Calculated properties

Calculations on LaCsO2 in R-3m (partner: Al(001)) with r2SCAN with HSE06's edges yield an n-type Schottky barrier height with Al(001) (r2SCAN with HSE06 band edges) of 0.54 eV and a r2SCAN hole SBH in contact with Al(001) using band edges from HSE06 of 3.44 eV.